At the transition-state theory on optB88-vdW//r2SCAN+rVV10 level, the reaction O-H* + RuO4 → O-RuO3(OH)* at a full inhibitor layer of butyl(dimethylamino)dimethylsilane (bound by SiMe2(nBu)(NMe2) + H* → SiC6H15* + C2H7N; 2.1 per nm²), less one molecule per cell, on a-SiO₂ (4.1 OH/nm²) (A = 1.45 nm², P = 10 Pa) (remark: not checked against measurements; one patch of a glass that a learned potential made; the slab has a lower form; with estimated vibrations) shows a log10 k_fwd (k_fwd in s⁻¹, adsorbed reactant) at 250 °C of -2.1.
According to r2SCAN, a substitutional Br impurity at the O site in α-Al₂O₃ (overall spin moment 2 μB when the defect charge is +3, 1 μB when it is +2) (remark: one charge is never the lowest (negative U); the spin is unsure; one charge would lose its carrier to a band; from an extrapolated curve; such values missed their lab check) has a relaxation energy in charge state +3, from the equilibrium geometry of charge state +2 of 0.87 eV and a SHR in charge state +3, from the geometry of charge state +2 of 16.
According to harmonic transition-state theory on rev-vdW-DF2, the fragmentation of Ru(10-11)-bound BN(C(CH₃)(NCH₃))(CH₃) into adsorbed atomic boron and adsorbed N,N'-dimethylacetamidinate (Me-amd) (Me-amd: N,N'-dimethylacetamidinate) (remark: this method missed its lab check on barriers) has a log10 kf(200 °C) in s⁻¹ of 1.9, a log10 kf(300 °C) in s⁻¹ of 3.7, a log10 kf(400 °C) in s⁻¹ of 5.0 and a log10 of the reverse rate coefficient in s⁻¹ per surface site at 300 °C, for unit coverages of the reacting species of 3.9.
At the RPBE on r2SCAN geometries level, Au in solid solution in NiSi (Pnma, #62) (rich limits from the elemental reference phases or the onset of spontaneous vacancy formation, neglecting secondary compound phases) (remark: the same calculation in r2SCAN missed its lab check) shows an equilibrium activation energy Q for diffusion via Si vacancies in the Ni-rich limit, measured from its lowest-energy site of 1.90 eV and a Si-rich equilibrium activation enthalpy of diffusion via V_Si, with its most stable site as the zero of energy of 3.46 eV.
According to r2SCAN, a Ga atom (with a share of the trapped electrons; neighbours O at 1.93, 1.96 and 2.09 Å; nearest metal Ga at 2.57 Å; 3.83 Å from the defect) at an O vacancy holding one H (charge -1; as H on metal; the missing O was bonded to 3 Ga; nearest metals Ga at 1.8 Å, Ga at 1.9 Å, Ga at 2.4 Å, Ga at 3.3 Å and Ga at 3.6 Å) in glassy Ga₂O₃ (remark: not checked against measurements; a learned potential made the glass; metals trap two of the electrons, and in HSE06 such forms are almost never as stable as charge +1; without the cell's charged background, about 0.2 eV higher per unit of positive charge; with the core hole its sign may differ) has a Ga 1s XPS binding energy shift (initial-state approximation) referenced to the mean of all Ga sites in the defect-free film of -0.76 eV and an initial-state chemical shift of the Ga 1s XPS binding energy from the same atom's defect-free value of -1.13 eV.
At the optB88-vdW//rev-vdW-DF2 level, the reaction AlHF2* → AlHF* + F* on Al/Ni-terminated NiAl(110) (remark: this method puts whole depositions too far uphill) shows a reaction energy relative to isolated adsorbed species, without coadsorbate interactions of 0.86 eV.
At the ωB97M-V//ωB97X-D3(BJ) level, gaseous Pt(CO)2(PH3) (name: dicarbonyl(phosphine)platinum) shows a √⟨r²⟩ of the orbital emptied upon vertical ionization of 1.9 Å.
At the LAK on r2SCAN geometries level, a Zn atom (neighbours O at 1.96, 1.96 and 1.99 Å; nearest metal Zn at 2.95 Å; 1.91 Å from the defect) with the most spin in its sphere at an O vacancy (charge +1; the missing O was bonded to 2 Ga and 1 Zn; nearest metals Zn at 1.9 Å, Ga at 2.1 Å, Ga at 2.3 Å, Ga at 3.2 Å and Zn at 3.2 Å) in amorphous Ga-Zn oxide (Ga:Zn = 1:1) (remark: a learned potential made the glass; it may ionize in a larger cell; this form is never the stable one in HSE06) shows a s-orbital spin population in the atom's PAW sphere of 0.100 electrons, a p-orbital spin population in the atom's PAW sphere of 0.060 electrons and an atomic d spin population ρd within the PAW radius of -0.008 electrons.
According to one-shot HSE06 on r2SCAN+rVV10 orbitals and geometries, a free-standing (001) film of 6 cation layers cut from polar orthorhombic (Pca21) HfO2 (polar axis c, with 1 × (3 O replaced by 2 N) on each face per 26 Å² cell, faces named by its polarization as cut) (remark: not checked against measurements; the film left that phase as it relaxed, and what it became depends on the search; the k-mesh can miss a band edge) has a surface ionization energy at the positive end of the polarization of 7.62 eV, an E_vac − E_VBM at the negative polar surface of 6.24 eV, an EA of the positively polarized surface of 3.71 eV, an Eea (negatively polarised face) of 2.33 eV and a calculated bandgap (counting any surface states) of 3.9 eV.
According to r2SCAN, a Zn atom (bonded to 4 O; 2.87 Å from the defect) at interstitial H (charge -1; as H on metal; nearest metals Ga at 1.6 Å, Zn at 2.9 Å, Ga at 3.2 Å, In at 3.2 Å and Ga at 3.3 Å) in amorphous InGaZnO4 (remark: such values missed their lab check; a learned potential made the glass; usually not the lowest form at this charge) has a nuclear quadrupole coupling constant C_Q of ⁶⁷Zn of 13.8 MHz and a ηQ of 0.62.
At the HSE06-D3(BJ)//r2SCAN+rVV10 level, the reaction AsH3(g) → AsH2* + H* (dissociative adsorption) at the two atoms of one dimer (bare Si and bare Si) on clean silicon (001) surface with a 2×1 reconstruction (2.36 nm² simulation cell) (remark: r2SCAN+rVV10 missed its lab check on barriers) shows a transition-state energy relative to the adsorbed state of 0.65 eV, an apparent activation energy (TS relative to the separated reactants) of -0.55 eV and a reverse barrier of 2.05 eV.
At the ωB97M-V//ωB97X-D3(BJ) level, the gas-phase dissociative electron attachment e⁻ + RuH2F → RuHF⁻ + H (remark: not checked against measurements; a species has a lower, rearranged form) shows an Eth (thermochemical, 0 K) of 0.48 eV.
At the r2SCAN+rVV10 level, anatase TiO2 with 2 Al for Ti and 2 interstitial H in 8 formula units (lowest arrangement found, stress-free, space group P21) (remark: not checked against measurements) shows a relative contribution of O orbitals to the VB edge of 0.97 and a Ti character of the CBM of 0.98.
At the r2SCAN-D4//ωB97X-D3(BJ) level, the gas-phase dissociative electron attachment e⁻ + SnMe3(NCO) → SnMe2(NCO) + CH3⁻ (remark: not checked against measurements) shows an Eth (thermochemical, 0 K) of 2.78 eV.
At the r2SCAN level, Rh (Fm-3m) (in shear on (001) along [100], other stresses relaxed) shows a true shear stress τ at γ = 1.4% of 2.77 GPa, a true shear stress τ at γ = 3.5% of 6.82 GPa, a true shear stress τ at γ = 7% of 12.9 GPa, a true shear stress τ at γ = 10.5% of 17.0 GPa, a true shear stress τ at γ = 12.2% of 18.1 GPa and a true shear stress τ at γ = 14% of 18.4 GPa.
At the transition-state theory on rev-vdW-DF2//r2SCAN+rVV10 level, the reaction Hf(NMe2)4 → C8H23HfN4* + H* (by C-H scission; Hf(NMe2)4 = tetrakis(dimethylamido)hafnium) at a full inhibitor layer of trimethoxy(phenyl)silane (bound by SiPh(OMe)3 → SiC9H13O3* + ½ H2; 1.3 per nm²) on bare tungsten(110) (A = 1.48 nm², P = 10 Pa) (remark: not checked against measurements; with estimated vibrations) shows an Arrhenius activation energy Ea with the adsorbed state as initial state, T = 250 °C of 0.69 eV, a log10 k_fwd (k_fwd in s⁻¹, adsorbed reactant) at 250 °C of 1.9 and a lg of the reactive collision probability at the surface at 250 °C of -9.3.